{"formula": "bare Ru(10-10) slab", "case": "reaction Ru(EtCp)2 → Ru(EtCp)* + EtCp* (Ru(EtCp)2 = bis(ethylcyclopentadienyl)ruthenium), 0.92 nm² cell", "xc": "r2SCAN+rVV10", "remark": "this method missed its lab check on barriers; a higher saddle may lie on the way; crowded by its periodic images; r2SCAN+rVV10's magnetism here may be an artefact; the saddle may be that of another motion", "saddle-point energy relative to the isolated reactants [eV]": -3.08}
{"formula": "clean (100) surface of TiN", "case": "reaction Ru(tmm)(CO)3 → Ru(tmm)(CO)2* + CO* (Ru(tmm)(CO)3 = tricarbonyl(trimethylenemethane)ruthenium) at a full inhibitor layer of butanoic acid (bound by nPrCOOH → C4H7O2* + ½ H2; 5.6 per nm²), less one molecule per cell,, 1.78 nm² cell", "xc": "r2SCAN+rVV10", "remark": "not checked against measurements; a higher saddle may lie on the way; from a constrained structure, not a true saddle", "saddle-point energy relative to the isolated reactants [eV]": 2.04, "transition-state energy difference between the inhibited and uninhibited surfaces (inhibited − uninhibited, each at its best site) [eV]": 2.81}
{"formula": "amorphous SiO2 surface with an OH density of 4.1 nm⁻²", "case": "reaction [C2H3O2]* + RuCpEt(CO)2 → [C2H3O2]Ru(C5H5)Et(CO)* + CO (RuCpEt(CO)2 = dicarbonyl(cyclopentadienyl)(ethyl)ruthenium) at a full inhibitor layer of acetic acid (bound by AcOH + OH* → C2H3O2* + H2O; 3.4 per nm²), less one molecule per cell,, 1.45 nm² cell", "xc": "rev-vdW-DF2//r2SCAN+rVV10", "remark": "not checked against measurements; one patch of a glass that a learned potential made; the slab has a lower form", "reaction energy before product desorption, relative to the separated reactants [eV]": 1.18, "reaction energy including product desorption, relative to the separated reactants [eV]": 1.37}
{"formula": "amorphous HfO2 with 6.7 OH per nm²", "case": "reaction O-H* + HfI4 → O-HfI3* + HI at a full inhibitor layer of bis(dimethylamino)dimethylsilane (bound by SiMe2(NMe2)2 + H* → SiC4H12N* + C2H7N; 1.7 per nm²), less one molecule per cell,, 1.19 nm² cell, gas at 10 Pa", "xc": "transition-state theory on rev-vdW-DF2//r2SCAN+rVV10", "remark": "not checked against measurements; from a constrained structure, not a true saddle; one patch of a glass that a learned potential made; other bonds change too; the top may be a constrained point on the way into the layer; with estimated vibrations", "log10 of the rate constant of the reverse reaction in s⁻¹ at 250 °C": 3.1}
{"formula": "bare Mo(110)", "case": "reaction C4H10O3P* + H2 → BuPO3H2 + H* at a full inhibitor layer of butylphosphonic acid (bound by BuPO3H2 → PC4H10O3* + ½ H2; 5.9 per nm²), 1.54 nm² cell, gas at 10 Pa", "xc": "transition-state theory on optB88-vdW//r2SCAN+rVV10", "remark": "r2SCAN+rVV10 missed its lab check on layers' densities and losses; a higher saddle may lie on the way; a lower path may exist; other bonds change too; the loss may only thin the layer", "common logarithm of the net per-site reaction rate in s⁻¹ at 150 °C, competition from other reactions ignored": -12.2, "common logarithm of the net per-site reaction rate in s⁻¹ at 250 °C, competition from other reactions ignored": -9.3, "common logarithm of the net per-site reaction rate in s⁻¹ at 350 °C, competition from other reactions ignored": -7.3, "common logarithm of the net per-site reaction rate in s⁻¹ at 450 °C, competition from other reactions ignored": -5.9}
{"formula": "bare W(110) slab", "case": "dimethylbis(methylcyclopentadienyl)hafnium adsorbed on a full inhibitor layer of (dimethylamino)trimethylsilane (bound by SiMe3(NMe2) → SiC5H14N* + ½ H2; 2.0 per nm²), less one molecule per cell,, 1.48 nm² cell", "xc": "optB88-vdW//r2SCAN+rVV10", "remark": "not checked against measurements", "adsorption energy for molecular (undissociated) adsorption, negative if favourable [eV]": -1.36}
{"formula": "AlN(0001), with NH2 on three in four of the top Al atoms and NH3 on the rest, carrying the product of Mo(cht)(CO)3 → Mo(cht)(CO)2* + CO", "case": "reaction Mo(cht)(CO)2* + H2 → MoH(CO)2(cht·H)* (and then MoC9H10O2 leaves to the gas), 1.00 nm² cell, gas at 10 Pa", "xc": "transition-state theory on HSE06-D3(BJ)//r2SCAN+rVV10", "remark": "not checked against measurements; an upper limit; the polar slab has an unscreened field", "common logarithm of the net per-site reaction rate in s⁻¹ at 150 °C, competition from other reactions ignored": -14.6, "common logarithm of the net per-site reaction rate in s⁻¹ at 250 °C, competition from other reactions ignored": -11.1, "common logarithm of the net per-site reaction rate in s⁻¹ at 350 °C, competition from other reactions ignored": -8.7, "common logarithm of the net per-site reaction rate in s⁻¹ at 450 °C, competition from other reactions ignored": -7.0}
{"formula": "Co native oxide surface model: wurtzite CoO(0001), 5.7 OH/nm², all bridging", "case": "reaction RuCpEt(CO)2 → C9H9O2Ru* + H* (by C-H scission; RuCpEt(CO)2 = dicarbonyl(cyclopentadienyl)(ethyl)ruthenium), 1.40 nm² cell, gas at 10 Pa", "xc": "transition-state theory on HSE06-D3(BJ)//r2SCAN+rVV10", "remark": "r2SCAN+rVV10 missed its lab check on sticking probabilities; a by-product's leaving isn't counted; a lower path may exist; the product can fall back, so it assumes a further step that takes 1 s; with estimated vibrations", "common logarithm of the net per-site reaction rate in s⁻¹ at 150 °C, competition from other reactions ignored": -8.1, "common logarithm of the net per-site reaction rate in s⁻¹ at 250 °C, competition from other reactions ignored": -9.4, "common logarithm of the net per-site reaction rate in s⁻¹ at 350 °C, competition from other reactions ignored": -10.3, "common logarithm of the net per-site reaction rate in s⁻¹ at 450 °C, competition from other reactions ignored": -10.9}
{"formula": "bare Cu(111)", "case": "bis(2,4-dimethylpentadienyl)ruthenium adsorbed on a full inhibitor layer of butanethiol (bound by BuSH → C4H9S* + ½ H2; 6.1 per nm²), 1.48 nm² cell", "xc": "optB88-vdW//r2SCAN+rVV10", "remark": "not checked against measurements", "adsorption energy for molecular (undissociated) adsorption, negative if favourable [eV]": -0.61}
{"formula": "amorphous MoO3 with 4.1 OH/nm² (model of the native oxide on Mo)", "case": "reaction O-H* + MoCl5 → O-MoCl4* + HCl at a full inhibitor layer of bis(dimethylamino)dimethylsilane (bound by SiMe2(NMe2)2 + H* → SiC4H12N* + C2H7N; 2.0 per nm²), 1.46 nm² cell, gas at 10 Pa", "xc": "transition-state theory on HSE06-D3(BJ)//r2SCAN+rVV10", "remark": "not checked against measurements; a structure isn't fully relaxed; from a constrained structure, not a true saddle; its electronic state is in doubt; one patch of a glass that a learned potential made; with estimated vibrations", "Arrhenius activation energy of the reaction from the adsorbed state at 400 °C [eV]": 0.76, "log k (base 10, k in s⁻¹) for the surface reaction from the adsorbed state at 400 °C": 8.4}
{"formula": "(NH2 + H)/Si(100)-(2×1) (1 NH2 and 1 H per dimer, all NH2 on the same side of the row)", "case": "reaction Ru(tmm)(CO)3 → Ru(tmm)(CO)2* + CO (Ru(tmm)(CO)3 = tricarbonyl(trimethylenemethane)ruthenium), 1.18 nm² cell, gas at 10 Pa", "xc": "transition-state theory on HSE06-D3(BJ)//r2SCAN+rVV10", "remark": "r2SCAN+rVV10 missed its lab check on sticking probabilities", "Arrhenius activation energy of the reaction from the adsorbed state at 250 °C [eV]": 1.76, "log k (base 10, k in s⁻¹) for the surface reaction from the adsorbed state at 250 °C": -3.9, "log10 of the rate constant of the reverse reaction in s⁻¹ at 250 °C": 3.4, "log10 of the reaction probability at 250 °C": -16.3}
{"formula": "β-Si3N4(0001) with 6.0 OH and 6.0 NH per nm², carrying the product of O-H* + Ru(PhEt)(Et-chd) → O-Ru(PhEt)(Et-chd·H)*", "case": "reaction Ru(PhEt)(Et-chd·H)* + H2 → RuH(PhEt)* + Et-chd·H2, 1.50 nm² cell, gas at 10 Pa", "xc": "transition-state theory on HSE06-D3(BJ)//r2SCAN+rVV10", "remark": "not checked against measurements; a lower path may exist; the slab has a lower form", "Arrhenius activation energy of the reaction from the adsorbed state at 250 °C [eV]": 0.68, "log k (base 10, k in s⁻¹) for the surface reaction from the adsorbed state at 250 °C": 4.1, "log10 of the rate constant of the reverse reaction in s⁻¹ at 250 °C": 12.7, "log10 of the reaction probability at 250 °C": -8.5}